| formula | space group | case | theory | result |
|---|---|---|---|---|
| LaRu₂SiAs | I4mm, tetragonal | P = 2 GPa | PET-MAD-S 1.6 (machine-learned potential) | minimum optical phonon frequency ω_min at the Γ point (imaginary modes negative) 101.3 1/cm |
| CdAu5Ag2 | Immm | - | DFT (r2SCAN) | D(E) averaged from about 0.4 eV below to about 0.4 eV above E_F 0.283 states/eV per atom; maximum zone-centre vibrational frequency of the computational cell 155.4 1/cm; alloy formation enthalpy from the Cmmm parent compounds Au₃Ag and Cd₃Ag -67.97 meV atom⁻¹ |